TASK on r2SCAN geometries gives β-Ga2O3 (C2/m) with 4.17% Ti occupancy of the Ga sublattice (N_Ti = 1.6×10²¹ cm⁻³) (periodically repeated neutral dopants, site with 6 O neighbors and point symmetry m, r2SCAN lattice constants of the pristine host, no SOC) (remark: not checked against measurements) a mean energy of the second-lowest minority-spin Ti d level in the conduction band (above the valence band edge) of 7.41 eV, a bottom of the second-lowest minority-spin Ti d level in the conduction band (above the valence band edge) of 6.70 eV, a top of the second-lowest minority-spin Ti d level in the conduction band (above the valence band edge) of 8.86 eV, a filling of the second-lowest minority-spin Ti d level in the conduction band of 0.0 % and a share on Ti of the second-lowest minority-spin Ti d level in the conduction band of 55 %.